We ran ωB97M-V//ωB97X-D3(BJ) on the gas-phase abstraction Ru(chd)(CO)3 + Br → Ru(cyclo[CH2CHCHCHCHCH])(CO)3 + HBr (chd: 1,3-cyclohexadiene) (remark: this method missed its lab check on transition metals' reaction enthalpies) and found that its enthalpy of reaction at 298 K is 6.9 kJ/mol, its ΔG of reaction at 100 °C and 1 bar is -10.0 kJ/mol, its ΔG of reaction at 200 °C and 1 bar is -14.6 kJ/mol, its ΔG of reaction at 300 °C and 1 bar is -19.3 kJ/mol and its ΔG of reaction at 400 °C and 1 bar is -24.1 kJ/mol.
We ran HSE06-D3(BJ)//r²SCAN+rVV10 on the reaction N-H* + AlMe3 → N-AlMe2* + CH4 (first ligand exchange) on NH2/H-terminated GaN(10-10) (one NH2 per surface Ga, one H per surface N) (0.99 nm² cell) (remark: not checked against measurements) and found that its adsorption energy E_ads of the reactant (negative = exothermic) is -1.63 eV, its energy of the separated products relative to the separated reactants is -2.14 eV, its energy of the separated products relative to the separated reactants for the best site identified is -2.63 eV, its ΔE (separated reactants → adsorbed products, before desorption) is -2.32 eV and its ΔE for desorption of the volatile product is 0.18 eV.
We ran LDA on Hf0.5Zr0.5O2 (Pca2₁) ((011) film at -2% biaxial strain, one quasi-random Hf16Zr16O64 cell, uniform polarization reversal with oxygen crossing the cation planes, through Pbcm) (remark: not checked against measurements) and found that its energy barrier to polarisation reversal, ΔE_b is 136.1 meV per formula unit and its spontaneous polarisation along c, taken as half the switched charge is 65.6 μC cm⁻².
When Fe on Ga's site next to Mg on Ga's site in beta-Ga2O3 (space group C2/m) (charge +1, spin 3/2, on the Ga site with 6 O at a mean 2.00 Å and the Ga site with 6 O at a mean 2.00 Å, about C1 symmetry, nucleus: Ga with 6 O at 1.92 to 2.12 Å, 3.09 Å from the atom with the most spin) is calculated with DD-PBE0 on HSE06 geometries (remark: the ground state is unsure; the isotropic part lacks core polarization), the isotropic hyperfine parameter a(⁶⁹Ga) is 8.60 MHz and the b(⁶⁹Ga) (axial hf term, A∥ = a + 2b) is 1.03 MHz.
When a Ga atom (bonded to 5 O at 1.85 to 2.17 Å) in a-In-Ga-O (cation ratio In:Ga = 3:1) (defect-free, quenched sample 8) is calculated with r²SCAN (remark: such values missed their lab check; a learned potential made the glass; the sign means little, as η is near 1), the nuclear quadrupole coupling constant C_Q of ⁷¹Ga is 14.1 MHz and the asymmetry parameter η of the electric field gradient tensor is 0.98.
We ran r²SCAN molecular dynamics on one impact of a neutral 25 eV Ar atom on AlN(0001) with NH2 on three in four of the top Al atoms and NH3 on the rest (incident along the normal, aimed at a point 0.1 Å from the highest Al atom, on a line that passes 0.75 Å from H 0.6 Å above the top and 0.90 Å from H 0.5 Å above the top, slab at 0 K, depths below the host's highest atom, negative above it) (remark: the total energy wasn't well conserved; one trajectory, not a mean) and found that its projectile kinetic energy at 1.2 fs is 25.02 eV, its projectile kinetic energy at 7.1 fs is 24.81 eV, its projectile kinetic energy at 13 fs is 22.74 eV, its projectile kinetic energy at 20.3 fs is 12.49 eV, its projectile kinetic energy at 32.4 fs is 2.32 eV and its projectile kinetic energy at 56.9 fs is 0.84 eV.
When a Ta dopant on a Si site (Ta(Si)) in zinc-blende Si0.5Ge0.5 (space group F-43m, No. 216) (an ordered alloy, charge 0, spin 1/2, about D2d symmetry, nucleus: Ge with 4 Si at 2.39 to 2.40 Å, 6.07 Å from the atom with the most spin, mean of 8 alike) is calculated with HSE06 (remark: the isotropic part lacks core polarization), the ⁷³Ge Fermi contact hyperfine interaction is -0.37 MHz and the anisotropic ⁷³Ge hyperfine coupling constant b (A∥ = a + 2b) is -0.06 MHz.
We ran rev-vdW-DF2 on the band of the symmetric C-H stretch of CH3 bonded to Si (3 modes per cell) at the reacting site after the step SiMe3(NMe2) → SiMe3* + NMe2* on Mo(110) with 0.5 ML O in threefold hollows, (2×1) (1.1 nm² cell) (remark: not checked against measurements; the product may have lower forms) and found that its surface-normal component of the infrared intensity per cell is 6.2 km/mol.
When the As–Zn complex (As(Ga)–Zn(Ga)) in ZB AsGa (charge -1, atom: Zn with 4 As at 2.43 to 2.46 Å, part of the defect) is calculated with r²SCAN ΔSCF (remark: such values missed their lab check, which had only other elements; one k-point can split like atoms by about 0.3 eV), the Zn 2p core-level binding energy shift relative to substitutional Zn on the Ga site in charge state -1 is 0.08 eV, the initial-state contribution to the Zn 2p core-level shift relative to substitutional Zn on the Ga site in charge state -1 is 0.10 eV and the final-state component of the Zn 2p CLS (vs. Zn_Ga with q = -1) is -0.02 eV.
When an O vacancy with added N near the interface of amorphous SiO2 on amorphous InGaZnO4 (model 2) (1.2 Å into the amorphous InGaZnO4 from interface 1) is calculated with HISS (remark: one site in one model; the defect moves or rebonds away from this site; a nearby site is lower; a lower state of another sort isn't counted; a lower structure may be missing; an unsure charge correction; its depth differs with its charge; not checked against measurements), the binding energy of N relative to a free N atom (positive if bound), Fermi level at midgap of amorphous InGaZnO4 is 3.38 eV.
We ran HSE06 on the Y–Zn complex (Y(Al)–Zn(Al)) in α-Al2O3 (charge +1, spin 1, about C1 symmetry, nucleus: O with 4 Al at 1.88 to 2.04 Å, 2.45 Å from the atom with the most spin) and found that its ¹⁷O principal hyperfine coupling constant (smallest in magnitude) is 1.75 MHz, its ¹⁷O principal hyperfine coupling constant (middle by magnitude) is 1.85 MHz, its ¹⁷O A-tensor eigenvalue of largest magnitude is -36.8 MHz and its core correction A_1c to the ¹⁷O Fermi-contact hyperfine coupling is 10.7 MHz.
We ran LAK on r²SCAN geometries on an O atom (bonded to 1 Ga and 3 Zn; 3.19 Å from the defect) at interstitial H (charge +1; as a hydroxyl; nearest metals Zn at 2.4 Å, Zn at 2.5 Å, Zn at 2.5 Å, Ga at 3.0 Å and Zn at 3.0 Å) in a-Ga-Zn-O (cation ratio Ga:Zn = 1:1) (remark: such values missed their lab check; a learned potential made the glass) and found that its C_Q(¹⁷O) is 1.43 MHz.
We ran ωB97M-V/SMD//B3LYP-D4 on the aq. reaction producing HCl + SiH2(OH)(OSbH2) from HOCl + SiH2(OH)(SbH2) (undissociated molecules at 1 mol/L in pure water, no explicit solvent) (remark: checked against only a few measurements) and found that its Gibbs free energy change for the reaction at 25 °C is -339.5 kJ/mol and its ΔE_rxn (electronic) is -344.2 kJ/mol.
When B at an interstitial site (B(i)) in cubic ordered In0.25Al0.75As (space group P-43m, No. 215) (an ordered alloy) is calculated with r²SCAN with HSE06 band edges (remark: a lower state may be missing; a further charge may be stable), the lower end of the stable charge-state range is -1 e.
When CF3C(O)CCOH adsorbed on the Rh(100) surface is calculated with r²SCAN+rVV10//rev-vdW-DF2 (remark: the same calculation in rev-vdW-DF2 missed its lab check), the ΔE_ads (negative for stable adsorption) is -5.16 eV and the E_f (vs. H2O(g), CH4(g), HF(g), H2(g)) is 5.96 eV.
We ran HSE06 ΔSCF on r²SCAN+rVV10 geometries on an F atom (in C4F5; bonded to C, and to Si of the surface) of reacted octafluorocyclobutane (split into C4F5 (on N and Si) and 3 × F (on Si)) on beta-Si3N4 (0001) (clean surface) (coverage 0.67 per nm²) (remark: its lab check passed, but had no case like this; the surface is metastable, as it has a lower form; other products may be lower) and found that its F 1s core-level binding energy (CLBE, from the surface's pre-adsorption vacuum level, aligned to one measured peak) is 693.51 eV.
When Ru(CO)4 adsorbed on Ru/Si-terminated CsCl-type RuSi(110) precovered with 3.1 N(CH3)2 per nm² (0.97 nm² cell) is calculated with optB88-vdW//rev-vdW-DF2 (remark: the same calculation in rev-vdW-DF2 missed its lab check on clean surfaces; the surface itself rearranges), the ΔE_ads (negative for stable adsorption) is -3.49 eV.
We ran PBEsol on HSE06 geometries on the Li–Zn complex (Li(Zn)–Zn(Ga)) in monoclinic GaInO4Zn (space group P2/m, No. 10) (Ga and Zn ordered in rows, charge -1, spin 1/2, about C1 symmetry, nucleus: O with 1 Li at 1.95 Å and 3 In at 2.12 to 2.14 Å, 2.81 Å from the atom with the most spin) and found that its isotropic hyperfine parameter a for ¹⁷O is -5.93 MHz, its electron–nuclear dipolar coupling constant T for ¹⁷O (A∥ = A_iso + 2T) is -9.51 MHz, its ¹⁷O C_Q is 2.53 MHz and its net unpaired spin inside the atomic Voronoi polyhedron is 0.059 electrons.
When one impact of a neutral 50 eV Ar atom on bare m-HfO2(-111) surface (incident at 30° from the normal, on a line that passes 0.55 Å from Hf 1.2 Å below the top and 1.68 Å from O 0.6 Å below the top, slab at 0 K, depths below the host's highest atom, negative above it) is calculated with r²SCAN molecular dynamics (remark: one trajectory, not a mean), the depth of the projectile at t = 0.8 fs is -2.73 Å, the depth of the projectile at t = 5 fs is -2.16 Å, the depth of the projectile at t = 9.2 fs is -1.60 Å, the depth of the projectile at t = 13.4 fs is -1.04 Å, the depth of the projectile at t = 17.7 fs is -0.49 Å and the depth of the projectile at t = 22.9 fs is -0.05 Å.
We ran DD-r²SCAN on C on P's site next to C on P's site in zinc-blende InP (space group F-43m) (in its lowest form at each charge) and found that its lowest principal value of the defect elastic dipole, q = +2, Fermi energy at the valence-band maximum (expansion positive) is -4.4 eV, its intermediate principal value of the force dipole tensor (elastic dipole, positive for dilation of the crystal) in the +2 charge state, E_F at the valence band top is -1.5 eV and its P_max(q = +2, E_F = E_VBM), largest eigenvalue of the elastic dipole tensor (positive = expansion) is -0.4 eV.
We ran HSE06 ΔSCF on r²SCAN geometries on a Ga atom (neighbours O at 1.82, 1.83, 1.84 and 1.88 Å; nearest metal Ga at 3.04 Å; 2.37 Å from the defect) at interstitial H (charge +1; as a hydroxyl; nearest metals Ga at 2.4 Å, In at 2.5 Å, Ga at 2.5 Å, Ga at 2.8 Å and Ga at 3.0 Å) in amorphous In-Ga-Zn oxide (In:Ga:Zn = 2:3:1) (remark: not checked against measurements; a learned potential made the glass; includes a lasting rearrangement of the glass; without the cell's charged background, about 0.2 eV higher per unit of positive charge) and found that its ΔBE(Ga 2p) relative to the Ga mean in the defect-free film is 0.17 eV.
When the Mg–Sr complex (Mg(Hf)–Sr(Hf)) in ordered Hf0.5Zr0.5O2 (space group Pc, No. 7) (polar orthorhombic phase, Hf and Zr in alternate (001) planes, charge -1, spin 1/2, about C1 symmetry, nucleus: O with 2 Zr at 2.11 to 2.22 Å, 1 Hf at 2.18 Å, 1 Mg at 2.24 Å and 1 O at 2.40 Å, 3.14 Å from the atom with the most spin) is calculated with PBEsol on HSE06 geometries (remark: this charge is never the stable one), the isotropic hyperfine parameter a for ¹⁷O is -15.7 MHz, the electron–nuclear dipolar coupling constant T for ¹⁷O (A∥ = A_iso + 2T) is -16.5 MHz and the net unpaired spin inside the atomic Voronoi polyhedron is 0.104 electrons.
We ran r²SCAN on a S dopant on a C site adjacent to a vanadium dopant on a Si site in 4H-CSi (4H polytype, charge +3, on the C site with 4 Si at 1.89 Å and the Si site with 4 C at 1.88 to 1.89 Å) and found that its average partial charge from Bader analysis of 3 carbon atoms 2.2 Å away from the defect center is -2.27 e, its average partial charge from Bader analysis of 3 silicon atoms 2.9 Å away from the defect center is 2.71 e, its mean Bader charge on the 4 C atoms in the lower-valued of 2 groups at 3.4 Å from the defect centre is -2.72 e, its Bader charge of one C atom 3.4 Å from the defect center (higher value of the 2 types at that distance) is -2.59 e and its average partial charge from Bader analysis of 3 silicon atoms 3.5 Å away from the defect center is 2.70 e.
When AlN in the flat-layer P6_3/mmc-type hexagonal structure (planarity imposed), with Mg on 16.7% and Ti on 16.7% of cation sites (clamped to the wurtzite phase's (0001) plane at -3% biaxial strain, one quasi-random Al32Mg8Ti8N48 cell) is calculated with r²SCAN+rVV10, the cell volume normalised by the number of cation sites is 18.90 Å³, the lattice constant ratio (c/a) is 1.480 and the average in-plane normal stress, (σ_1 + σ_2)/2, tension positive is -52.3 GPa.